First-principles data

When the reaction MeSH → CH3S* + H* (by C-H scission; MeSH = methanethiol) on clean W(110) surface (1.13 nm² surface unit cell) is calculated with rev-vdW-DF2//r2SCAN+rVV10 (remark: r2SCAN+rVV10 missed its lab check on barriers), the activation energy Ea referenced to the adsorbed state is 0.74 eV and the saddle-point energy relative to the isolated reactants is -0.90 eV.
We ran optB88-vdW//r2SCAN+rVV10 on the reaction [C6H6N]* + MoCl5 → Cl* + [C6H6N]MoCl4 at a full inhibitor layer of aniline (bound by aniline + OH* → C6H6N* + H2O; 4.2 per nm²) on OH-terminated amorphous HfO2 (6.7 OH nm⁻²) (1.19 nm² surface unit cell) (remark: not checked against measurements; from a constrained structure, not a true saddle; one patch of a glass that a learned potential made; the adsorbed precursor is ionized, so this holds only at about one per cell) and found that its activation energy Ea referenced to the adsorbed state is 1.19 eV.
When the reaction Si-H* + Ru(cymene)(chd) → Si-Ru(chd)(cymene·H)* (Ru(cymene)(chd) = (1,3-cyclohexadiene)(p-cymene)ruthenium) on silicon (100) surface, 2×1 dimer reconstruction, with one hydrogen atom on each dimer atom (1.18 nm² surface unit cell) is calculated with r2SCAN+rVV10 (remark: this method missed its lab check on barriers; a higher saddle may lie on the way; a lower path may exist; crowded by its periodic images), the activation energy Ea referenced to the adsorbed state is 1.08 eV.
We ran HSE06-D3(BJ)//r2SCAN+rVV10 on the reaction Ge-H* + GeH4 → Ge-GeH3* + H2 on Si0.5Ge0.5(100)-(2×1):H (1 H per dimer atom) (1.22 nm² surface unit cell) (remark: r2SCAN+rVV10 missed its lab check on barriers; one random arrangement of the alloy) and found that its activation energy Ea referenced to the adsorbed state is 2.03 eV and its saddle-point energy relative to the isolated reactants is 1.71 eV.
We ran r2SCAN+rVV10 on the reaction [C6H5N]H* + Mo(NtBu)2(NMe2)2 → [C6H5N]Mo(NtBu)2(NMe2)* + HNMe2 (Mo(NtBu)2(NMe2)2 = bis(tert-butylimido)bis(dimethylamido)molybdenum) at a full inhibitor layer of aniline (bound by aniline + OH* → C6H6N* + H2O; 4.5 per nm²), less one molecule per cell, on OH-terminated amorphous Al2O3 (7.2 OH nm⁻²) (1.11 nm² surface unit cell) (remark: not checked against measurements; crowded by its periodic images; one patch of a glass that a learned potential made; the slab has a lower form) and found that its activation energy Ea referenced to the adsorbed state is 2.64 eV.
We ran HSE06-D3(BJ)//r2SCAN+rVV10 with a ωB97M-V cluster correction on the etch step (*N)2(*NH)SiF + HF(g) → (*N)2SiF2···*NH2 (HF adding across the Si-N back bond (to *NH); biaxially strained by -4%) on NH2/NH-terminated β-Si3N4(0001) (6.0 NH2/nm², 6.0 NH/nm²) (1.38 nm² supercell) (remark: r2SCAN+rVV10 missed its lab check on barriers; a lower path may exist) and found that its forward barrier from the adsorbed state is 1.47 eV, its ΔETS vs. isolated reactants is 1.02 eV and its reverse activation barrier is 0.68 eV.
When the reaction O-SiMe3* + InMe3 → O-InMe2* + SiMe4 (inhibitor's displacement; following O-H* + SiMe3(NMe2) → O-SiMe3* + HNMe2; the grafted Si is bonded to one O of the surface) on α-cristobalite SiO2(101) with 4.9 single silanols per nm² (1.63 nm² cell) is calculated with RPBE//r2SCAN+rVV10 (remark: not checked against measurements), the Ea (relative to the adsorbed state) is 2.25 eV, the energy of the transition state above the separated reactants is 2.39 eV, the barrier for the back reaction of the adsorbed products is 2.15 eV and the overall energy barrier including desorption (largest rise from any state to a later one) is 2.39 eV.
We ran r2SCAN+rVV10 on the reaction Si2H6(g) → Si2H5* + H* (dissociative adsorption) at the two atoms of one dimer (bare Si and bare Si) on clean Si(001)-2x1, one subsurface C just under the site (surface cell area 2.36 nm²) (remark: this method missed its lab check on barriers) and found that its Ea (relative to the adsorbed state) is 0.18 eV, its energy of the transition state above the separated reactants is -0.41 eV, its barrier for the reverse reaction is 2.10 eV and its maximum uphill energy along the reaction pathway, from any state to any later one is 0.18 eV.
We ran r2SCAN+rVV10 on the reaction Hf(NMe2)4 → Hf(NMe2)3* + NMe2* (dissociative adsorption) on Ir(111) clean surface (surface cell area 1.02 nm²) (remark: this method missed its lab check on barriers; a higher saddle may lie on the way; crowded by its periodic images; the saddle covers only a later part of the step) and found that its Ea (relative to the adsorbed state) is 0.69 eV, its energy of the transition state above the separated reactants is -3.42 eV and its barrier for the reverse reaction is 0.15 eV.
We ran optB88-vdW//r2SCAN+rVV10 on the reaction Ru(C6H6)(chd) → C12H13Ru* + H* (by C-H scission; Ru(C6H6)(chd) = (benzene)(1,3-cyclohexadiene)ruthenium) on clean Mo(110) surface (1.12 nm² surface unit cell) (remark: r2SCAN+rVV10 missed its lab check on barriers; crowded by its periodic images; the adsorbed molecule has a nearly broken bond) and found that its activation energy Ea referenced to the adsorbed state is 1.67 eV.
When the reaction O-InMe2* + H2O → O-InMe(OH)* + CH4 (co-reactant's ligand exchange; following O-H* + InMe3 → O-InMe2* + CH4; the grafted In is bonded to one O and one OH of the surface) on hydroxylated wurtzite ZnO(0001), with 5.6 bridging OH per nm² (1.08 nm² cell) is calculated with r2SCAN+rVV10 (remark: this method missed its lab check on barriers; the polar slab has an unscreened field), the Ea (relative to the adsorbed state) is 1.06 eV, the energy of the transition state above the separated reactants is -0.15 eV and the barrier for the back reaction of the adsorbed products is 1.44 eV.
We ran r2SCAN+rVV10 on the etch step (*Ge)3GeF + HF(g) + H2O(g) → (*Ge)2GeF2 + *GeH + H2O(g) (HF breaking the Ge-Ge back bond, with H2O as the proton's relay) on Ge(111) with a single hydrogen atom chemisorbed on each first-layer germanium atom (1.25 nm² supercell) (remark: this method missed its lab check on barriers) and found that its forward barrier from the adsorbed state is 2.19 eV, its ΔETS vs. isolated reactants is 1.21 eV and its transition-state energy relative to the adsorbed products is 1.29 eV.
When the reaction Sn (second layer) + Si (top layer) → Sn (top layer) + Si (second layer) (direct exchange between the top two layers; the two bonded atoms swap places directly, with no adatom or vacancy to help) on adsorbate-free Si(001)-(2×1) strained biaxially by −3.0% in the surface plane (surface cell area 2.22 nm²) is calculated with rev-vdW-DF2//r2SCAN+rVV10 (remark: not checked against measurements), the activation energy is 0.82 eV and the barrier for the reverse reaction is 1.68 eV.
We ran r2SCAN+rVV10 on the reaction NH3(g) + CH3* → NH2* + CH4(g) (exchange with a surface group; the molecule's H atom bonds to the surface group's C atom, and the rest of the molecule stays on the surface) at a surface Ga atom on otherwise H-covered GaN(0001), with one Mg atom in the nearest like top site that isn't bonded to the site (H on three top atoms in four, a neighbouring Ga bears H, 1.05 nm² cell) (remark: not checked against measurements; other bonds change too; the surface rearranged as it relaxed) and found that its ΔE‡ (from the start of the path) is 1.45 eV, its energy of the transition state above the separated reactants is -0.29 eV and its barrier for the back reaction of the adsorbed products is 0.48 eV.
We ran rev-vdW-DF2//r2SCAN+rVV10 on the reaction Hf(MeCp)2Me(OMe) → Hf(MeCp)2(OMe)* + Me* (Hf(MeCp)2Me(OMe) = methoxo(methyl)bis(methylcyclopentadienyl)hafnium) on OH-terminated amorphous TiO2 (4.1 OH nm⁻²) (1.46 nm² surface unit cell) (remark: r2SCAN+rVV10 missed its lab check on barriers; a lower path may exist; one patch of a glass that a learned potential made; the saddle covers only part of the step) and found that its activation energy Ea referenced to the adsorbed state is 0.89 eV and its saddle-point energy relative to the isolated reactants is -0.43 eV.
We ran HSE06-D3(BJ)//r2SCAN+rVV10 on the reaction Cl* + H* → HCl(g) (recombinative desorption) at neighbouring atoms of two dimers in one row (Si-Cl and Si-H) on otherwise clean Si(001)-2×1, with one As atom just under the site (2.36 nm² cell) (remark: r2SCAN+rVV10 missed its lab check on barriers; its electronic state is in doubt; no saddle was found) and found that its activation energy is 2.89 eV.